First-principles data

interstitial O at the Si-terminated CoSi$_2$(111)–Ta-terminated WC-type TaN(0001) coincidence boundary (1 solute per 0.86 nm², 7:12 surface unit cell match, twist angle 10.9°, TaN strain -2.2% and -2.2%) was studied in RPBE (remark: the same calculation in r2SCAN missed its lab check; an idealized interface, with no sites tried inside the TaN; the conductor would break within itself first), where its ΔW$_{sep}$ per solute atom (Rice-Wang), solute on the TaN fracture surface, negative for embrittlement equals -2.98 eV.

One NH3 molecule in OSG (SiCOH) with a Si-CH$_2$-Si to Si-O-Si ratio of 1:3 (Si$_{32}$C$_{16}$O$_{48}$H$_{32}$ cell) was studied in PBE0-D3(BJ) on r2SCAN+rVV10 geometries (remark: not checked against measurements; the glass is a bond-switching model; in some cells a lower path may be missing, or the top is approximate, as no saddle converged, or what the saddle joins is unconfirmed), where its 5-cell median of the bottleneck energy on the easiest permeation path through the glass, relative to the permeant in vacuum equals 0.29 eV and its median diffusion activation energy E$_D$ (5 cells, maximum along the most favourable pathway through the glass, measured from the most stable site) equals 0.78 eV.

Within r2SCAN+rVV10, pseudomorphic Co on clean TiN(100) (remark: this method missed its lab check on wetting; the reference is hcp Co, though this method puts fcc lower) is found to have a differential formation energy per atom of monolayer 1, unstrained bulk metal reference (wetting if negative) of 1.36 eV, a ΔE$_f$ (ML 2) per atom vs. unstrained bulk metal of -0.43 eV, a ΔE$_f$ (ML 3) per atom vs. unstrained bulk metal of 0.11 eV and a change in surface energy on adding the first monolayer, relative to the bulk metal of 2.44 J m-2.

Within rev-vdW-DF2, CH2CCHCCH adsorbed on Si-terminated PtSi(011) (axes b < a < c) is found to have a ΔZPE_ads of 0.1 eV, a Bader charge on the adsorbate (net) of -1.27 e, a work-function difference between the surface with and without the adsorbate, one adsorbate per 1.58 nm² of -0.33 eV and a wavenumber of the stiffest harmonic adsorbate mode of 3102 cm⁻¹.

Within DFT (PBEsol), the Ruddlesden-Popper phase Sr$_5$Ti$_4$O$_{13}$ ((001) film at -3% biaxial strain, space group Ccce) (remark: not checked against measurements) is found to have an energy cost of straining the stress-free cell of 469.8 meV per formula unit and a mean in-plane stress σ$_∥$ (tension positive) of -9.2 GPa.

Within HSE06 on r2SCAN+rVV10 geometries, the (10$\bar{1}$0)-plane 180° domain wall of wz-Zn$_{0.667}$Mg$_{0.333}$O (zigzag-type IDB*, one random solid-solution snapshot, N = 216 sites) (remark: not checked against measurements) is found to have a domain wall energy density of 131 mJ/m² and a mean barrier for sideways motion of the flat domain wall by one step of 214 mJ/m².

Within r2SCAN+rVV10, EtSH adsorbed on Si(100)-(2×1), with one NH2 and one H on each dimer, and every NH2 on the same side of the row (coverage 0.85 per nm², intact) is found to have an adsorption-induced deformation energy of the surface of 0.04 eV, an E(adsorbate in adsorbed geometry) − E(relaxed free adsorbate) of 0.00 eV, an interaction energy of adsorbate and substrate frozen in their adsorbed geometries of -0.44 eV and a non-local van der Waals contribution to the adsorption energy of -0.22 eV.

The reaction OH(surface) + HCl(g) → Cl(surface) + H2O(g) on amorphous HfO2 with 6.7 OH per nm², after replacing 0.8 OH per nm² by Cl (1.20 nm² cell) was studied in RPBE//r2SCAN+rVV10 (remark: not checked against measurements; one patch of a glass that a learned potential made), where its average reaction energy from zero to this coverage equals -0.64 eV.

Within r2SCAN-D4//ωB97X-D3(BJ), the gas-phase reaction HfCpCl3 + SiF(OSiH3)3 → HfCpCl2F + SiCl(OSiH3)3 (second reactant: a molecular model of a fluoride; surface modeled: silica) (remark: not checked against measurements; another of the model's groups binds in the highest saddle, which may lie too low) is found to have an enthalpy of activation at 298 K (singlet pathway, from separated reactants) of 56.4 kJ/mol.

Within optB88-vdW//rev-vdW-DF2, CH$_2$NH$_2$ adsorbed on the Si-terminated C54 TiSi$_2$(111) surface (remark: the same calculation in rev-vdW-DF2 missed its lab check) is found to have a formation energy taking CH$_4$(g), NH$_3$(g) and H$_2$(g) as reference states of 0.66 eV.

Within LAK + Boltzmann transport with a constant mean free path, LuOs2Si2 in I4/mmm (r2SCAN structure) (remark: the same calculation in r2SCAN missed its lab check) is found to have a weak-field ordinary Hall coefficient at 295 K with the magnetic field along the a axis of 1.72 ×10⁻¹⁰ m³/C, a normal Hall coefficient at 295 K in a weak magnetic field parallel to c (negative for n-type conduction) of 2.50 ×10⁻¹⁰ m³/C and an ordinary ⟨R$_H$⟩ (295 K, B → 0, orientation average) of 1.98 ×10⁻¹⁰ m³/C.

gaseous AsCl2Br (name: bromodichloroarsine) was studied in ωB97M-V without VV10//ωB97X-D3(BJ) (remark: not checked against measurements), where its static electronic polarizability (α$_{xx}$ + α$_{yy}$ + α$_{zz}$)/3 equals 12.3 Å^3.

the gas-phase reaction SiH3(NsBu2) + HF → SiH2F(NsBu2) + H2 was studied in PBE0-D3(BJ) (remark: not checked against measurements; the barrier from the reactants' complex may be much higher), where its enthalpy of activation at 298 K (one step, relative to separated reactants) equals 100.1 kJ/mol and its Eyring activation entropy of one step at 298 K and 1 bar, with separated reactants as reference equals -152 J/(mol K).

Within HSE06-D3//r2SCAN+rVV10, AlMe3 adsorbed on hydroxylated bixbyite In2O3(111), with 3.4 bridging OH per nm² (non-dissociative adsorption, θ = 0.56 nm⁻²) (remark: not checked against measurements; counts from the monomer, though the vapour can be largely dimers; at best metastable, as a reacted form is lower in r2SCAN+rVV10) is found to have an adsorption energy E$_{ads}$ (negative = exothermic) of -2.24 eV.

Within r2SCAN+rVV10, the etch step (*Ge)(*Si)Si(OH)2 + H2O(g) → (*Ge)Si(OH)3 + *SiH (H2O breaking the Si-Si back bond; once the site has reacted with 1 H2O) on Si$_{0.5}$Ge$_{0.5}$(100)(2×1) with two H per dimer (one on each atom) (at the Si that starts bonded to O at 1.64, O at 1.65, Si at 2.36 and Ge at 2.41 Å, whose 2.36 Å bond breaks, 1.22 nm² cell) (remark: one random arrangement of the alloy) is found to have a dipole change Δμ per cell along the outward surface normal (TS minus starting surface) of -0.07 e Å, a TS Hirshfeld charge (reacting O atom) of -0.12 e, a TS Hirshfeld charge (reacting H atom) of 0.13 e and a change Δp in the outward component of the cell's electric dipole moment from the starting surface to the final state with products adsorbed of -0.12 e Å.

Within LC-ωPBE-D3(BJ)/SMD//B3LYP-D4, the aqueous cleavage of the Ge-Ge bond of GeH2(GeH3)-GeH3 (a cluster model of germanium) by acid hydrolysis with H3O⁺ (3 extra explicit H2O, [etchant] = 1 M, direct route, no adduct) (remark: this method missed its lab check) is found to have a complexation free energy at 25 °C (reactant complex minus separated reactants) of 31.2 kJ/mol, a Gibbs free energy of the transition state (Ge–O formation, Ge–Ge cleavage and 2 H transfers) relative to the separated reactants at 25 °C of 201.2 kJ/mol and a product-complex free energy at 25 °C, referenced to the free reactants of 51.1 kJ/mol.